Calculated properties

Q: What does r2SCAN meta-GGA give for AlCdSbTe (R3m)?
A: The net spin moment is 0.0 μ_B/atom.

Task: estimate the r2SCAN0 result for Al2O7Si2 (C2/c).
Answer: calculated minimum direct band gap 8.55 eV, volumetric mass density 3.24 g/cm^3 and ΔE vs. competing phases 11 meV atom⁻¹
Measurements on Al2O7Si2 (metakaolinite) find a density of 2.6 g/cm³ (298 K).

Q: What does r2SCAN+U give for NbO5W (C2/c)?
A: The volumetric mass density is 6.91 g/cm^3 and the ΔE vs. competing phases is 32 meV atom⁻¹.

Q: What does r2SCAN+rVV10 give for AgCuZrTe3 (C2/m)?
A: The formation energy from the elements is -0.6 eV/atom.

Task: estimate the r2SCAN+rVV10 result for CsAgZrTe3 (Cmcm).
Answer: shear modulus G 18 GPa and modulus of elasticity in tension 45 GPa

Task: estimate the r2SCAN+rVV10 result for TiS3 (P21/m).
Answer: energy barrier for interlayer sliding 2.63 meV Å⁻² and interlayer sliding barrier (at the harder gap if there are two) 2.63 meV Å⁻²

Task: estimate the r2SCAN+rVV10 result for Se8SnTi4 (P-3m1) (remark: the magnetic order is undecided).
Answer: net spin moment 0.0 μ_B/atom

Q: What does r2SCAN meta-GGA give for Ag2HgSe3SiTe (P1)?
A: The ε_elec from r2SCAN is 8.73.

Q: What does r2SCAN+rVV10 give for Li6NaSn2 (Pnnm)?
A: The elongation of the Wulff shape is 1.02, the Wulff shape flatness is 1.041, the percentage of total facet area from the dominant form in the equilibrium morphology is 33 %, the mean surface energy of the equilibrium morphology is 0.61 J/m^2, the energy of formation for a particle 5 nanometres in size is -0.293 eV/atom and the equilibrium crystal shape (ECS) sphericity Ψ is 0.91.

Q: What does r2SCAN meta-GGA give for Sr8Nb8O24N (Pmm2) (no spin)?
A: The calculated energy band gap is 0.0 eV.

Task: estimate the r2SCAN+rVV10 result for SnTe2Y3 (C2/c).
Answer: net spin moment 0.0 μ_B/atom

Q: What does HSE06 hybrid DFT give for Ag2O11Te4 (P-1)?
A: The formation energy from the elements is -0.8 eV/atom.